First-principles data

amorphous InGaZnO4 quenched at 270 K/ps, O atom (bonded to 2 In and 2 Zn; 3.61 Å from the defect) at an O vacancy (charge +2; the missing O was bonded to 1 In, 1 Ga and 1 Zn; nearest metals In at 2.6 Å, Zn at 2.7 Å, Zn at 2.8 Å, Ga at 2.9 Å and In at 3.1 Å) by r2SCAN meta-GGA (remark: not checked against measurements; a learned potential made the glass; includes a lasting rearrangement of the glass; without the cell's charged background, about 0.2 eV higher per unit of positive charge; with the core hole its sign may differ) -> initial-state O 1s core-level shift (CLS) from the mean O binding energy in the defect-free film 0.10 eV, initial-state chemical shift of the O 1s XPS binding energy from the same atom's defect-free value 0.09 eV